Calculated properties

DFT (LDA) gives sodium trichloride (NaCl$_3$) (R$\bar{3}$m, no. 166) (under uniaxial strain of +1% in the [1$\bar{1}$00] direction, other dimensions fixed) a calculated smallest direct gap of 2.335 eV.
DFT (LDA) predicts that anatase-type ZrO2 (I41/amd) (remark: doubtful: it includes the strain energy of another functional's geometry) has an energy relative to the Pca21 phase of 71.63 meV per atom.
PET-OMAD-S (machine-learned potential) predicts that ZnInAsTe (R3m, no. 160) has an average volume per atom of 28 Å³/atom.
HSE06+D3 predicts that stannic sulfide (SnS$_2$) (P2$_1$/c, no. 14) has a calculated VBM–CBM gap of 3.1 eV. Measurements on SnS2 (2H) find a band gap of 2.18 eV.
r2SCAN+rVV10 gives TiMo$_2$VTe$_8$ (Pmm2, no. 25) a crystal density of 6.956 g/cm3, a mean NN distance of 2.725 Å, a unit-cell parameter a of 3.596 Å, a b of 13.77 Å, a c-axis length of 6.324 Å and a mean bond length between the V site and its 6 nearest neighbours of 2.714 Å.
AM05 predicts that CoPdB$_2$ (Pmc2$_1$, no. 26) (remark: doubtful: it includes the strain energy of another functional's geometry) has a ΔE$_f$ of -0.2 eV/atom.
DFT-PBEsol gives YSc$_2$In$_2$N$_5$ (R3m, no. 160) (uniaxial strain ε = +0.5% along [0001]) an average electron effective mass of 0.35 mₑ.
HSE06+D3 gives Be$_2$Cl$_3$I (Cm, no. 8) an average volume per atom of 28 Å³/atom.
v2-sregTM gives PbSnZnSe$_3$ (I4mm, no. 107) (at 2 GPa) a calculated VBM–CBM gap of 0.0 eV.
rVV10 predicts that carbon dioxide (CO$_2$) (P4$_2$/mnm, no. 136) has a lowest zone-center optical phonon frequency (negative if imaginary) of 98.35 cm⁻¹.
DFT-r2SCAN predicts that Pu4As3P (Pm-3m) (+1% biaxial strain in the (001) plane) (remark: doubtful: the cells may be in different spin or electronic states, so their differences needn't come from the stated change) has a DOS within ~0.2 eV of E$_F$ of 0.860 states/eV per atom, a spin polarization near the Fermi level of 99.06 %, a maximum spin magnetic moment on a single atom of 4.762 μ_B and a strain energy per atom of -4.133 meV per atom.
DFT-r2SCAN gives Hf$_4$CB (I4$_1$md, no. 109) a ΔE$_f$ of -0.5 eV/atom.
DFT-r2SCAN gives InBi3Se2Te4 (Imm2) a ΔE$_f$ of -0.1 eV/atom.
SevenNet-l3i5 (machine-learned potential) predicts that InAl$_6$P$_7$ (R3m, no. 160) (uniaxial strain ε = +2% along [11$\bar{2}$0]) has a strain energy per atom of 2.770 meV per atom and a longitudinal stress in uniaxial tension (+) or compression (−) of 2.065 GPa.
SCAN predicts that D03 Cu$_3$Sn has a DOS within ~0.2 eV of E$_F$ of 0.198 states/eV per atom and a mean magnitude of the group velocity on the Fermi surface of 13.11 10⁵ m/s.
DFT-PBEsol gives CaSb (P6$_3$/mmc, no. 194) (+4.5% (0001) biaxial strain, out-of-plane dimension fixed) a calculated VBM–CBM gap of 0.0 eV.